Simulation summary

| Crystal | System | Theory | Remark | Result |
|---|---|---|---|---|
| freestanding (100)-oriented antipolar Pbca Hf₀.₅Zr₀.₅O₂ thin film with a thickness of 6 cation layers | indexed on a 10.0 × 5.2 × 5.1 Å cell, Hf and Zr in alternate planes, with 1 × (O replaced by 2 F) on each face per 27 Å² cell | r2SCAN+rVV10 | not checked against measurements | mean effective coordination number CN_eff for cation plane 1 from the top surface and its counterpart from the bottom surface 5.8; mean effective coordination number CN_eff for cation plane 2 from the top surface and its counterpart from the bottom surface 6.8; mean effective coordination number CN_eff for cation plane 3 from the top surface and its counterpart from the bottom surface 6.9 |
| a free-standing (110) film of 8 cation layers cut from monoclinic (P21/c) HfO2 | with 1 H2O taken up on each face per 38 Å² cell | r2SCAN+rVV10 | not checked against measurements | mean effective coordination number CN_eff for cation plane 1 from the top surface and its counterpart from the bottom surface 5.9; mean effective coordination number CN_eff for cation plane 2 from the top surface and its counterpart from the bottom surface 6.7; mean effective coordination number CN_eff for cation plane 3 from the top surface and its counterpart from the bottom surface 6.7; mean effective coordination number CN_eff for cation plane 4 from the top surface and its counterpart from the bottom surface 6.7 |
| substrate-free ZrO₂ film with a thickness of 12 cation layers, cut parallel to the (101) plane of the polar Pca21 crystal | polar axis c, 1×2 cell, with 1 × (O²⁻ added on the positive face and O²⁻ taken off on the negative face) per 74 Å² cell | r2SCAN+rVV10 | not checked against measurements | effective co-ordination number of cation layer 1, counting inwards from the face with positive bound polarisation charge 4.8; effective co-ordination number of cation layer 2, counting inwards from the face with positive bound polarisation charge 6.3; effective co-ordination number of cation layer 3, counting inwards from the face with positive bound polarisation charge 6.7; effective co-ordination number of cation layer 4, counting inwards from the face with positive bound polarisation charge 6.8; effective co-ordination number of cation layer 5, counting inwards from the face with positive bound polarisation charge 6.8; effective co-ordination number of cation layer 6, counting inwards from the face with positive bound polarisation charge 6.8 |